Y<sub>3</sub>Rh<sub>4</sub>In<sub>7</sub> [P-1] was studied in HSE12, where its average DOS within approximately ±0.4 eV of the Fermi level equals 0.403 states/eV per atom.
Within HSE06 hybrid DFT, BaSr<sub>15</sub> [P4/mmm] is found to have an average DOS within approximately ±0.4 eV of the Fermi level of 1.036 states/eV per atom.
ZrFe<sub>2</sub>OsB<sub>2</sub> [Cmmm] was studied in MS-B86bl, where its average DOS within approximately ±0.4 eV of the Fermi level equals 0.587 states/eV per atom, its near-E<sub>F</sub> spin polarization equals -39.67 % and its maximum local spin moment equals 1.414 Bohr magnetons.
Within OFR2, the Li<sub>Pd</sub> defect in Rh<sub>7</sub>Pd [Fm-3m] (site fraction 1/4) is found to have an average DOS within approximately ±0.4 eV of the Fermi level of 1.450 states/eV per atom.
Y<sub>2</sub>PdAs<sub>2</sub> [P6<sub>3</sub>mc] was studied in GGA-PBEsol, where its average DOS within approximately ±0.4 eV of the Fermi level equals 0.231 states/eV per atom.
Within HSE06 hybrid DFT, the Ni<sub>Pt</sub><sup>×</sup> defect in V<sub>6</sub>PtNi [Pm-3] (32 atoms/cell) is found to have an average DOS within approximately ±0.4 eV of the Fermi level of 0.862 states/eV per atom.
Within GGA-PBEsol, HfNi<sub>11</sub>P [C2/m] is found to have an average DOS within approximately ±0.4 eV of the Fermi level of 1.386 states/eV per atom.
Within HSE06 hybrid DFT, the Ca<sub>Y</sub> defect in YZnGa<sub>2</sub> [P4/mmm] (site fraction 1/8) is found to have an average DOS within approximately ±0.4 eV of the Fermi level of 0.302 states/eV per atom.